Computed values

Formula, System, Functional, Remark, Quadrupole coupling C_Q of ⁶⁷Zn [MHz]
amorphous InGaZnO4 of low density (4.75 g/cm³), "Zn atom (bonded to 4 O at 1.91 to 2.23 Å), defect-free, quenched sample 4", HSE06 on r2SCAN geometries, such values missed their lab check; a learned potential made the glass, 38.4